{"compound": "Y2NiAl7 intermetallic", "space_group": "#109", "method": "r2SCAN meta-GGA", "bulk elastic modulus [GPa]": 89}